{"formula": "Mg5ZnO6", "sg": "P-4m2", "case": "(110) surface, 4.0 Å film", "xc": "SevenNet-0 (machine-learned potential)", "surface energy σ [J m⁻²]": 1.00}
{"formula": "NbCoAl(100) surface", "sg": "#62", "case": "12.1 Å thick", "xc": "MACE-MPA-0 (machine-learned potential)", "surface energy σ [J m⁻²]": 2.22}
{"formula": "LaAgCu(001) surface", "sg": "#12", "case": "11.5 Å thick", "xc": "DFT (PBEsol)", "surface energy σ [J m⁻²]": 1.03}
{"formula": "RhCo2(100) surface", "sg": "#129", "case": "10.3 Å thick", "xc": "optPBE-vdW", "remark": "doubtful: it includes the strain energy of another functional's geometry", "surface energy σ [J m⁻²]": 2.38}
{"formula": "Pd3AuCu(001) surface", "sg": "#15", "case": "6.7 Å thick", "xc": "MS-PBEl", "remark": "doubtful: it includes the strain energy of another functional's geometry", "surface energy σ [J m⁻²]": 1.34}
{"formula": "NaAsS2(100) surface", "sg": "#15", "case": "13.2 Å thick", "xc": "DFT (r2SCAN)", "surface energy σ [J m⁻²]": 0.31}
{"formula": "Ta3Nb3Pt2", "sg": "R32", "case": "(10-10) surface, 8.4 Å film", "xc": "PET-OMAD-S (machine-learned potential)", "surface energy σ [J m⁻²]": 2.67}
{"formula": "GaAl2BN4(100) surface", "sg": "#82", "case": "10.6 Å thick", "xc": "r2SCAN+D3(BJ)-ATM", "remark": "doubtful: a missing or small moment may come from starting with too little spin, or none", "surface energy σ [J m⁻²]": 5.22}
{"formula": "BeZn3S4", "sg": "I-42m", "case": "(100) surface, 5.2 Å film", "xc": "DFT (r2SCAN)", "surface energy σ [J m⁻²]": 1.45}
{"formula": "PdSn(10-10) surface", "sg": "#194", "case": "3.5 Å thick", "xc": "optB88-vdW", "remark": "doubtful: it includes the strain energy of another functional's geometry", "surface energy σ [J m⁻²]": 1.00}
{"formula": "HfWTi2O8", "sg": "Cmmm", "case": "(100) surface, 9.9 Å film", "xc": "SevenNet-l3i5 (machine-learned potential)", "surface energy σ [J m⁻²]": 0.79}
{"formula": "IrAg2Zn8(001) surface", "sg": "#71", "case": "11.3 Å thick", "xc": "DFT (PBEsol)", "surface energy σ [J m⁻²]": 1.12}
{"formula": "Fe2Ge(001) surface", "sg": "#139", "case": "11.6 Å thick", "xc": "hybrid DFT (HSE06)", "remark": "doubtful: it includes the strain energy of another functional's geometry", "surface energy σ [J m⁻²]": 2.26}
{"formula": "Mg2Sc2Ir4B", "sg": "I4/mmm", "case": "(101) surface, 9.4 Å film", "xc": "DFT (r2SCAN)", "surface energy σ [J m⁻²]": 1.65}
{"formula": "VFe2Pd6", "sg": "Fmmm", "case": "(010) surface, 11.2 Å film", "xc": "MACE-MPA-0 (machine-learned potential)", "surface energy σ [J m⁻²]": 1.28}
{"formula": "V(0001) surface", "sg": "#229", "case": "10.6 Å thick", "xc": "hybrid DFT (HSE06)", "remark": "doubtful: it includes the strain energy of another functional's geometry", "surface energy σ [J m⁻²]": 2.82, "expt.": "V (bcc, Im-3m): mean surface energy 2.5 J/m²"}
{"formula": "KRh2As2(100) surface", "sg": "#139", "case": "7.9 Å thick", "xc": "r2SCAN+SOC", "remark": "doubtful: it includes the strain energy of another functional's geometry", "surface energy σ [J m⁻²]": 1.01}
{"formula": "NbNiAl2(100) surface", "sg": "#119", "case": "5.7 Å thick", "xc": "MS1", "remark": "doubtful: it includes the strain energy of another functional's geometry", "surface energy σ [J m⁻²]": 2.02}
{"formula": "Fe3Al2B2", "sg": "Cmmm", "case": "(110) surface, 14.2 Å film", "xc": "HISS", "remark": "doubtful: it includes the strain energy of another functional's geometry", "surface energy σ [J m⁻²]": 2.01}
{"formula": "MnFe3Ni2(110) surface", "sg": "#99", "case": "6.0 Å thick", "xc": "DFT (PBEsol)", "surface energy σ [J m⁻²]": 2.36}
{"formula": "Nb4NiP(101) surface", "sg": "#124", "case": "7.7 Å thick", "xc": "DFT (PBEsol)", "surface energy σ [J m⁻²]": 2.54}
{"formula": "Y3Ge2Si2(001) surface", "sg": "#12", "case": "13.4 Å thick", "xc": "HSEsol", "remark": "doubtful: it includes the strain energy of another functional's geometry", "surface energy σ [J m⁻²]": 1.15}
{"formula": "Nb2Ir2In(100) surface", "sg": "#127", "case": "11.5 Å thick", "xc": "r2SCAN+D3(BJ)+SOC", "remark": "doubtful: it includes the strain energy of another functional's geometry", "surface energy σ [J m⁻²]": 2.78}
{"formula": "La3GaSi(010) surface", "sg": "#11", "case": "7.3 Å thick", "xc": "DFT (r2SCAN)", "remark": "doubtful: it includes the strain energy of another functional's geometry", "surface energy σ [J m⁻²]": 0.98}
{"formula": "SrMg2Zn2", "sg": "I4/mmm", "case": "(100) surface, 8.8 Å film", "xc": "hybrid DFT (HSE06)", "remark": "doubtful: it includes the strain energy of another functional's geometry", "surface energy σ [J m⁻²]": 0.75}
{"formula": "CdPo(110) surface", "sg": "#216", "case": "11.8 Å thick", "xc": "PET-MAD-S 1.6 (machine-learned potential)", "surface energy σ [J m⁻²]": 0.28}
{"formula": "Ca3Pd2Au(110) surface", "sg": "#123", "case": "4.9 Å thick", "xc": "DFT (r2SCAN)", "surface energy σ [J m⁻²]": 0.70}
{"formula": "LiAg3Cl4(100) surface", "sg": "#121", "case": "8.7 Å thick", "xc": "r2SCAN+D4+SOC", "remark": "doubtful: it includes the strain energy of another functional's geometry", "surface energy σ [J m⁻²]": 0.39}
{"formula": "MnRh6Al5(010) surface", "sg": "#65", "case": "12.6 Å thick", "xc": "MACE-MPA-0 (machine-learned potential)", "surface energy σ [J m⁻²]": 1.96}
{"formula": "FeCo5Ni12", "sg": "Cmmm", "case": "(010) surface, 10.5 Å film", "xc": "HSE12", "remark": "doubtful: it includes the strain energy of another functional's geometry", "surface energy σ [J m⁻²]": 1.28}
{"formula": "BaSrZnP2(010) surface", "sg": "#36", "case": "8.3 Å thick", "xc": "hybrid DFT (HSE06)", "surface energy σ [J m⁻²]": 0.67}
{"formula": "Sr2CeO4(010) surface", "sg": "#55", "case": "15.4 Å thick", "xc": "hybrid DFT (HSE06)", "surface energy σ [J m⁻²]": 0.87}